Calculations on ZnZr3 (Pmm2) with PBEsol (remark: doubtful: the average over energy may be far from the value at the Fermi level itself, and can even change the other way) yield a density of states within about 0.2 eV of the Fermi level of 1.040 states/eV per atom.

Calculations on trigonal Zr2SnSe3Te3 (P3m1) (at the lattice parameters of Zr2TiSe3Te3) with r2SCAN+rVV10 yield a density of states within about 0.2 eV of the Fermi level of 0.231 states/eV per atom.

Calculations on Ca3Al4Sn2 (P-62m) with WC (remark: doubtful) yield a density of states within about 0.2 eV of the Fermi level of 0.320 states/eV per atom.

Calculations on monoclinic Ta2MoCO2 (Pm) with HISS yield a density of states within about 0.2 eV of the Fermi level of 0.323 states/eV per atom.